With HSE06, we obtain for the (101) ScTiP surface (space group P4/nmm, No. 129) (13.1 Å thick film) an electronic density of states near the Fermi level (within about 0.2 eV) of 0.637 states/eV per atom.
Calculations on the (010) surface of Y6AsSe5 (space group C2/m) (12.1 Å film) with HSE06 yield an electronic density of states near the Fermi level (within about 0.2 eV) of 0.371 states/eV per atom.
Calculations on the (010) Rh6CuAl5 surface (space group Cmmm, No. 65) (6.3 Å thick film) with r2SCAN yield an electronic density of states near the Fermi level (within about 0.2 eV) of 0.544 states/eV per atom.
Calculations on the (001) Ba2MoO4 surface (space group I4/mmm, No. 139) (6.7 Å thick film) with LDA yield an electronic density of states near the Fermi level (within about 0.2 eV) of 0.548 states/eV per atom.
With PBEsol, we obtain for the (11-20) AlB2-type HfB2 surface (10.9 Å thick film) an electronic density of states near the Fermi level (within about 0.2 eV) of 0.425 states/eV per atom.
With PBEsol, we obtain for the (010) Ba2CaNbO6 surface (space group C2/m, No. 12) (5.9 Å thick film) an electronic density of states near the Fermi level (within about 0.2 eV) of 0.923 states/eV per atom.
With r2SCAN+D3(BJ)-ATM, we obtain for the (100) YIr2P2 surface (space group P4/nmm, No. 129) (6.1 Å thick film) an electronic density of states near the Fermi level (within about 0.2 eV) of 0.489 states/eV per atom.
Calculations on the (11-20) La2CuSi surface (space group R3m, No. 160) (6.3 Å thick film) with PBEsol yield an electronic density of states near the Fermi level (within about 0.2 eV) of 0.880 states/eV per atom.
With HSE03, we obtain for a (110) film of Ru3Ir2NiAl2 (approximately 8 Å thick, indexed in the unit cell of the ordered structure) an electronic density of states near the Fermi level (within about 0.2 eV) of 0.819 states/eV per atom.
With N12-SX, we obtain for ScInAl (space group P-6m2, No. 187) an electronic density of states near the Fermi level (within about 0.2 eV) of 0.310 states/eV per atom and an average band velocity magnitude at EF of 6.793 10⁵ m/s.
With r2SCAN, we obtain for the (010) surface of Ag3Cu4 (space group Cm) (4.1 Å film) an electronic density of states near the Fermi level (within about 0.2 eV) of 0.300 states/eV per atom.
Calculations on the (10-10) SrPdIn surface (space group P-62m, No. 189) (19.6 Å thick film) with HSE06 (remark: doubtful) yield an electronic density of states near the Fermi level (within about 0.2 eV) of 0.457 states/eV per atom.
Calculations on the (001) surface of FeCo2 (space group C2/m) (15.8 Å film) with r2SCAN yield an electronic density of states near the Fermi level (within about 0.2 eV) of 0.686 states/eV per atom, a spin polarisation in the vicinity of the Fermi level of -63.77 % and a largest local magnetic moment (spin contribution) of 2.882 Bohr magnetons.
With HSE06, we obtain for the (101) surface of FeBi2 (space group I4/mcm) (4.4 Å film) an electronic density of states near the Fermi level (within about 0.2 eV) of 0.304 states/eV per atom and a spin polarisation in the vicinity of the Fermi level of 25.26 %.
Calculations on the (001) ScZr8 surface (space group I4/mmm, No. 139) (8.8 Å thick film) with r2SCAN+SOC yield an electronic density of states near the Fermi level (within about 0.2 eV) of 1.782 states/eV per atom.
Calculations on the (110) surface of Sc5In4Ga (space group P4/mmm) (9.0 Å film) with LDA yield an electronic density of states near the Fermi level (within about 0.2 eV) of 1.006 states/eV per atom.
With r2SCAN, we obtain for a (100) film of MoAl (thickness of about 8 Å, with substitution of the outermost Al by Pt) an electronic density of states near the Fermi level (within about 0.2 eV) of 0.504 states/eV per atom.
With r2SCAN+SOC, we obtain for the (010) Sc3TaNb2C6 surface (space group C2/m, No. 12) (9.5 Å thick film) an electronic density of states near the Fermi level (within about 0.2 eV) of 0.182 states/eV per atom.
With PBEsol, we obtain for the (110) AuSb surface (space group Fm-3m, No. 225) (10.0 Å thick film) an electronic density of states near the Fermi level (within about 0.2 eV) of 0.652 states/eV per atom.
With WC, we obtain for Pd5Au (space group Cmmm) an electronic density of states near the Fermi level (within about 0.2 eV) of 1.815 states/eV per atom.
With PBEsol, we obtain for the (001) CaRuO3 surface (space group Pnma, No. 62) (7.9 Å thick film) (remark: doubtful) an electronic density of states near the Fermi level (within about 0.2 eV) of 0.541 states/eV per atom and a spin polarisation in the vicinity of the Fermi level of -17.88 %.
With r2SCAN, we obtain for the (10-11) HfV6Sn6 surface (space group P6/mmm, No. 191) (4.1 Å thick film) an electronic density of states near the Fermi level (within about 0.2 eV) of 0.860 states/eV per atom.
Calculations on the (0001) Mg3Zr2 surface (space group R-3m, No. 166) (12.9 Å thick film) with r2SCAN yield an electronic density of states near the Fermi level (within about 0.2 eV) of 1.469 states/eV per atom.
With PBEsol, we obtain for the (110) HfZr4N surface (space group P-1, No. 2) (3.7 Å thick film) an electronic density of states near the Fermi level (within about 0.2 eV) of 1.351 states/eV per atom.